When V5Ge (space group #65) is calculated with optB88-vdW (remark: doubtful: it includes the strain energy of another functional's geometry), the enthalpy of formation is -0.1 eV per atom. We ran HSE06 on MgCdZnS3 (space group P63mc) and found that its enthalpy of formation is -1.1 eV per atom. When InAl4P5 (space group #8) is calculated with mBEEF (remark: doubtful: it includes the strain energy of another functional's geometry), the enthalpy of formation is -0.7 eV per atom. When ZrNbTiGe2 (space group #65) is calculated with WC (remark: doubtful: it includes the strain energy of another functional's geometry), the enthalpy of formation is -0.7 eV per atom. We ran SCAN+rVV10 on ZrTiN2 (space group I41/amd) (remark: doubtful: it includes the strain energy of another functional's geometry) and found that its enthalpy of formation is -2.0 eV per atom. We ran HSE06+D3(BJ) on a sheet of ZrTiSe2Te2 (space group #6) (1 ML) (remark: doubtful: it includes the strain energy of another functional's geometry) and found that its enthalpy of formation is -1.0 eV per atom. When Ca3Zn2Cd2 (space group #71) is calculated with PBEsol, the enthalpy of formation is -0.3 eV per atom. We ran HSE06 on BeTlSbCl6 (space group #143) (remark: doubtful: it includes the strain energy of another functional's geometry) and found that its enthalpy of formation is -1.1 eV per atom.